DFT results

r2SCAN+rVV10//rev-vdW-DF2 gives the reaction H2O* → OH* + H* on Mo/N-terminated β-Mo2N(001) (remark: the same calculation in rev-vdW-DF2 missed its lab check) an intrinsic activation energy of the surface step, from the adsorbed reactant of 0.59 eV and a transition-state energy relative to the gas-phase reactant of -0.34 eV.

r²SCAN gives an O atom (bonded to 4 In; 2.63 Å from the defect) at an O vacancy (charge +2; the missing O was bonded to 4 In; nearest metals In at 1.9 Å, In at 2.3 Å, In at 2.6 Å, In at 2.8 Å and In at 3.0 Å) in amorphous In2O3 (remark: such values missed their lab check; a learned potential made the glass) a C_Q(¹⁷O) of 1.69 MHz and a quadrupole asymmetry parameter η of 0.70.

RPBE//r2SCAN+rVV10 gives the reaction Y* + HCOOH(g) → Y(HCOO)* + H* (on O) at a top Y atom (originally bonded to 5 O) on clean Y2O3(111) surface of the bixbyite phase (periodic surface cell, 1.94 nm² in area) (remark: not checked against measurements; a state may be metastable) a reaction energy ΔE for taking up the ligand of -1.86 eV.

HSE gives interstitial hydrogen paired with a vacant germanium site (H_i–Va_Ge) in tetragonal germania (ground-state configuration in each charge state) (remark: not checked against measurements) a relaxation volume at charge -2, Fermi level at the top of the valence band of 6.4 Å3 and a V_rel (q = -2, EF = CBM) of -10.5 Å3.

LAK with a full core hole on r2SCAN geometries gives an O atom (neighbours Zn at 1.99 Å (which has 4 O), Zn at 2.07 Å (5 O), In at 2.13 Å (4 O), In at 2.16 Å (4 O); 2.43 Å from the defect) at an O vacancy (charge 0; the missing O was bonded to 4 In; nearest metals In at 2.0 Å, In at 2.0 Å, In at 2.5 Å, In at 3.0 Å and Zn at 3.4 Å) in amorphous phase of In-Ga-Zn-O with 10:1:1 cation stoichiometry (spectrum broadened by 1 eV, photon energies calibrated using the experimental ZnO peak) (remark: such values missed their lab check; a learned potential made the glass; it may ionize in a larger cell) a X-ray absorption onset E_onset at the O K edge (0.25 Mb criterion) of 531.27 eV, an O K-edge XAS centroid (528–548 eV) of 538.16 eV, an O K-edge XAS peak position (1st of 3 peaks) of 534.1 eV, an O K-edge absorption peak energy (2nd of 3 peaks) of 535.9 eV and an O K-edge XAS peak energy E_peak (3rd of 3) of 542.8 eV.

PBE0-D3(BJ) predicts that gaseous Lu(OtBu)3 has a molecular dipole moment of 0.17 D, a HOMO level of -7.01 eV, a calculated frontier orbital energy gap of 5.50 eV, an E_ZPE of 983.5 kJ/mol, a standard molar entropy at 298 K of 704 J/(mol K) and a strongest infrared absorption peak, harmonic wavenumber of 1240 1/cm.

PBEsol + Landauer transport predicts that Cl at the Σ7(321)[-111] symmetric tilt GB in fcc Ir (substitutional (Ir replaced), solute loading 1.21 atoms per nm²) (remark: the same calculation in r2SCAN missed its lab check on pure metals' clean boundaries; may not be converged) has a solute-induced increase in specific grain boundary resistance of 0.006 fΩ m², an ASR (area-specific resistance) of 0.729 fΩ m², a mean electron reflectance of 59.6 % and a Landauer G/A of 0.8164 ×10¹⁵ S/m².

CCSD(T)//ωB97X-D3(BJ) gives gaseous RuI2(CO)2 (name: dicarbonyldiiodoruthenium) (remark: not checked against measurements; probably a little low, as the bonds to iodine come out too short) an EA (vertical) of 2.30 eV and a vertical detachment energy (VDE) of the anion of 4.19 eV.

LAK on r2SCAN geometries predicts that a Zn atom (bonded to 4 O at 2.03 to 2.11 Å) in amorphous phase of In-Ga-Zn-O with 3:2:1 cation stoichiometry (pristine structure from quench run 2) (remark: such values missed their lab check; a learned potential made the glass) has a zinc-67 quadrupolar coupling C_Q of 15.6 MHz.

optB88-vdW//rev-vdW-DF2 gives CH3N(CH3)CH2CHN(CH3)CH3* on the Ni-terminated δ-Ni2Si(100) surface (axes b < a < c) (remark: the same calculation in rev-vdW-DF2 missed its lab check) a formation energy relative to CH4(g), NH3(g) and H2(g) of 3.86 eV.

r2SCAN on r2SCAN+rVV10 geometries predicts that a C atom (bonded to O and Ru, and to 2 Ru and Al of the surface; one of 3 alike) of intact adsorbed tricarbonyl(2,3-dimethylbutadiene)ruthenium on RuAl(110) (clean surface) (1.00 nm⁻² coverage) (remark: at best metastable, as a reacted form is lower) has a ground-state Bader charge of C of 0.32 e, a Bader charge on C in the core-hole state, including the charge of the hole of -0.32 e, an adsorbate Bader electron gain in the core-hole state (overstates charge transfer) of 1.05 and a range of initial-state C 1s core-level shifts among like atoms (max − min) of 0.07 eV.

rev-vdW-DF2//r2SCAN+rVV10 gives the etch step *WO + *O → WO2(g) (the W is an adatom, and takes O from the terrace) on W(110) with a terrace O coverage of 3.5 nm⁻² (periodic surface cell, 1.13 nm² in area) (remark: not checked against measurements) a barrier height of 0.52 eV, an energy barrier of the back reaction from an intermediate of 0.33 eV and an effective activation energy Ea,eff (largest uphill climb from any state to a later one, desorption included) of 5.92 eV.